Computed values

- a 5-layer stack of WSe2 in AbA BcB CbC AcA CaC stacking, sites lettered from the bottom, anions in capitals: r2SCAN+rVV10 spacing between the facing atomic planes of layers 1 and 2 (from the bottom) 3.279 Å, spacing between the facing atomic planes of layers 2 and 3 (from the bottom) 3.258 Å, spacing between the facing atomic planes of layers 3 and 4 (from the bottom) 3.273 Å, spacing between the facing atomic planes of layers 4 and 5 (from the bottom) 3.267 Å
- AbA/BcB/CaC/AbA/BcB-stacked 5L WS2, bottom-up stacking notation, uppercase anions: LDA (remark: not checked against measurements) spacing between the facing atomic planes of layers 1 and 2 (from the bottom) 2.937 Å, spacing between the facing atomic planes of layers 2 and 3 (from the bottom) 2.943 Å, spacing between the facing atomic planes of layers 3 and 4 (from the bottom) 2.943 Å, spacing between the facing atomic planes of layers 4 and 5 (from the bottom) 2.937 Å
- multilayer MoS2 (layers: 5, stacking: AbA BcB AbA CaC AbA), bottom-up stacking notation, uppercase anions: optB86b-vdW (remark: not checked against measurements) spacing between the facing atomic planes of layers 1 and 2 (from the bottom) 3.035 Å, spacing between the facing atomic planes of layers 2 and 3 (from the bottom) 3.034 Å, spacing between the facing atomic planes of layers 3 and 4 (from the bottom) 3.035 Å, spacing between the facing atomic planes of layers 4 and 5 (from the bottom) 3.036 Å
- a 5-layer stack of BN in Ab Ca Ab Ca Ab stacking, sites lettered from the bottom, anions in capitals: rev-vdW-DF2 (remark: not checked against measurements) spacing between the facing atomic planes of layers 1 and 2 (from the bottom) 3.269 Å, spacing between the facing atomic planes of layers 2 and 3 (from the bottom) 3.259 Å, spacing between the facing atomic planes of layers 3 and 4 (from the bottom) 3.259 Å, spacing between the facing atomic planes of layers 4 and 5 (from the bottom) 3.269 Å